Within r2SCAN, rhombohedral Al2Co5 in No. 166 is found to have an electronic DOS in a window of about ±0.2 eV centered on the Fermi energy of 0.724 states/eV per atom, a spin polarization ratio near the Fermi energy of -57.55 % and a largest atomic spin magnetic moment of 2.096 μB.

Ag2Pd3Zn in P4/mmm was studied in AM05, where its electronic DOS in a window of about ±0.2 eV centered on the Fermi energy equals 0.313 states/eV per atom.

Within r2SCAN, trigonal SnCSi in No. 164 is found to have an electronic DOS in a window of about ±0.2 eV centered on the Fermi energy of 0.071 states/eV per atom.

Pd2Ag3 in R-3m was studied in AM05, where its electronic DOS in a window of about ±0.2 eV centered on the Fermi energy equals 0.451 states/eV per atom.

Within r2SCAN, tetragonal ZnAuCuGeTe4 in No. 82 is found to have an electronic DOS in a window of about ±0.2 eV centered on the Fermi energy of 0.062 states/eV per atom.

tetragonal PtIr2Ti3 in No. 123 ((001)-plane biaxial strain: -1.2%) was studied in LDA, where its electronic DOS in a window of about ±0.2 eV centered on the Fermi energy equals 0.986 states/eV per atom, its strain energy E_s equals 4.630 meV/atom and its mean in-plane stress σ_∥ (positive = tensile) equals -4.444 GPa.

Within vdW-DF2, tetragonal CuRhLa2C in No. 123 (same cell size and shape as La2RhAuC) is found to have an electronic DOS in a window of about ±0.2 eV centered on the Fermi energy of 0.580 states/eV per atom.

Within LDA, La3In2Ga in P-3m1 (-0.75% uniaxial strain along [11-20]) is found to have an electronic DOS in a window of about ±0.2 eV centered on the Fermi energy of 0.670 states/eV per atom.